Simulation summary

(110) LaAgInGa surface (F-43m, #216), film 10.0 angstroms in thickness by HSE12+SOC -> calculated band gap 0.00 eV